## Mg3ZnO4 (I4/mmm)
r²SCAN results
magnetic moment: 0.0 μB per atom

## fcc metallic lead
r²SCAN results
magnetic moment: 0.0 μB per atom